{"compound": "In₂(SO₄)₃·5H₂O", "space_group": "No. 2", "method": "r2SCAN+rVV10", "In 5s electron count per atom (filled states)": 0.5, "band center ε_5s − E_VBM of occupied In states [eV]": -6.78, "In 5p electron count per atom (filled states)": 0.8, "band center ε_5p − E_VBM of occupied In states [eV]": -5.04, "H 1s electron count per atom (filled states)": 0.4, "band center ε_1s − E_VBM of occupied H states [eV]": -6.85}